DFT results

At the SevenNet-0 (machine-learned potential) level, corundum-type In2O3 (space group R-3c) shows a relative total energy (Ia-3 phase taken as zero) of 28.49 meV per atom.